Calculated properties

## TiRuCoGa (space group F-43m)
LDA results
average volume per atom: 12.5 Å³/atom

## HgMg3S4 (space group P-4m2)
PET-OMAD-S (machine-learned potential) results
average volume per atom: 23.2 Å³/atom